Simulation summary

Q: What does EAM (force field) give for MoTa7 in R-3m, #166?
A: The minimum optical phonon frequency ω_min at the Γ point (imaginary modes negative) is 82.40 cm-1.

Task: estimate the SevenNet-0 (machine-learned potential) result for FeSn2 in Fddd, #70.
Answer: minimum optical phonon frequency ω_min at the Γ point (imaginary modes negative) -92.68 cm-1

Task: estimate the SevenNet-l3i5 (machine-learned potential) result for B2LiNaP4Rb4 in Cm, #8.
Answer: minimum optical phonon frequency ω_min at the Γ point (imaginary modes negative) 40.75 cm-1

Q: What does MACE-MPA-0 (machine-learned potential) give for Co3Nb2Rh in R-3m, #166?
A: The minimum optical phonon frequency ω_min at the Γ point (imaginary modes negative) is 18.54 cm-1.